First-principles data

Li<sub>4</sub>SO [P4/mmm] was studied in WC, where its computed electronic band gap equals 2.6 eV.
The (101) surface of Sc4ZrNi5 [P4/mmm] (9.2 Å film) was studied in HSE12s, where its computed electronic band gap equals 0.0 eV.
LaRhPdSi2 [I-4m2] was studied in HSE06 hybrid DFT, where its computed electronic band gap equals 0.0 eV.
Within BEEF-vdW, PuP [Fm-3m] is found to have a computed electronic band gap of 0.0 eV. Experiment gives it a band gap of 0 eV (a metal, no gap).